According to HSE, rock-salt GaN in Fm-3m (+4.5% biaxial strain in the (110) plane) has a theoretical bandgap energy of 1.05 eV. Experiment gives unstrained GaN (wurtzite, P63mc) a band gap of 3.39 eV (298 K).
At the HSE06+D3(BJ) level, SnPt3S6Se2 in P3m1 shows an average volume per atom of 18.8 Å³/atom.